DFT results

Si(100)-(2×1) surface with one OH and one H per dimer and all OH groups aligned on one side of the row, reaction O-H* + HfCl4 → O-HfCl3* + HCl, simulation cell cross-section 1.18 nm² by HSE06-D3(BJ)//r²SCAN+rVV10 (remark: r2SCAN+rVV10 missed its lab check on barriers) -> reaction barrier from the adsorbed state 0.73 eV, transition-state level, with the zero of energy at the separated reactants -0.64 eV
methylated a-SiO2 slab modeling SiOCH, bearing 2.8 Si-CH3 groups and 1.4 OH groups per nm², reaction C4H12NSi* + NH3 → C4H14N2Si + H* at a full inhibitor layer of bis(dimethylamino)dimethylsilane (bound by SiMe2(NMe2)2 + H* → SiC4H12N* + C2H7N; 0.7 per nm²), simulation cell cross-section 1.45 nm² by ωB97M-V//r²SCAN+rVV10 (remark: r2SCAN+rVV10 missed its lab check on layers' densities and losses; one patch of a glass that a learned potential made; the slab may have a lower form) -> reaction barrier from the adsorbed state 1.51 eV, transition-state level, with the zero of energy at the separated reactants 1.14 eV, energy change of reaction from isolated reactants to adsorbed products 0.29 eV, energy of the separated products relative to the separated reactants 1.20 eV, by-product desorption energy 0.91 eV